First-principles data

| Formula | Symmetry | System | Theory | Computed band gap E_g [eV] |
|---|---|---|---|---|
| Ti5Ta | P-62m | (10-10) surface, 8.7 Å film | DFT (r2SCAN) | 0.0 |